First-principles data

Task: estimate the r2SCAN+rVV10 result for monoclinic BiNaTe2 (#15).
Answer: ρ_calc 6.20 g/cm3, ΔE vs. competing phases 43 meV per atom and cohesive energy 2.77 eV per atom

Task: estimate the r2SCAN+rVV10 result for trigonal AuMnF9 (#147).
Answer: ρ_calc 5.20 g/cm3 and cohesive energy 3.10 eV per atom

Q: What does r2SCAN give for PdScO2 (R-3m)?
A: The ρ_calc is 5.83 g/cm3, the ΔE vs. competing phases is 123 meV per atom, the cohesive energy is 5.89 eV per atom and the density of states at the Fermi energy is 0.14 per eV per atom.

Task: estimate the r2SCAN result for trigonal Ni2SbTe (#164).
Answer: ρ_calc 8.61 g/cm3, ΔE vs. competing phases 39 meV per atom, cohesive energy 3.73 eV per atom and density of states at the Fermi energy 0.55 per eV per atom

Task: estimate the r2SCAN result for trigonal Ta2CSe (#164).
Answer: ρ_calc 11.60 g/cm3, ΔE vs. competing phases 45 meV per atom, cohesive energy 7.30 eV per atom and density of states at the Fermi energy 0.16 per eV per atom

Q: What does r2SCAN+U give for Ti11SiO24 (C2)?
A: The ρ_calc is 3.86 g/cm3 and the ΔE vs. competing phases is 30 meV per atom.

Task: estimate the r2SCAN result for tetragonal Ba3O4 (#139).
Answer: ρ_calc 5.73 g/cm3, ΔE vs. competing phases 33 meV per atom and cohesive energy 4.94 eV per atom

Q: What does r2SCAN give for triclinic Zr24AsO47 (#1)?
A: The ρ_calc is 5.84 g/cm3, the ΔE vs. competing phases is 61 meV per atom and the cohesive energy is 7.41 eV per atom.